We ran B2GP-PLYP-D3(BJ)//ωB97X-D3(BJ) on the gas-phase dissociation Se(vinyl)Cl → Se(vinyl) + Cl (remark: not checked against measurements) and found that its bond dissociation energy (BDE) at 0 K is 2.48 eV. When the gas-phase dissociation AlH3(PH3) → AlH2(PH3) + H is calculated with r²SCAN-D4//ωB97X-D3(BJ) (remark: not checked against measurements), the bond dissociation energy (BDE) at 0 K is 3.36 eV. We ran r²SCAN-D4//ωB97X-D3(BJ) on the gas-phase dissociation Ge(SH) → Ge + SH (remark: not checked against measurements; an atom's spin-orbit lowering may be too small) and found that its bond dissociation energy (BDE) at 0 K is 3.43 eV. When the dissociation of CH2Cl2 into CHCl2 and H in the gas phase is calculated with ωB97M-V//ωB97X-D3(BJ) (remark: not checked against measurements), the bond dissociation energy (BDE) at 0 K is 4.05 eV.